Computed values

With HSE06, we obtain for Ca₂Sr₂AsPBr₂ [I4/mmm] a calculated band gap of 0.43 eV.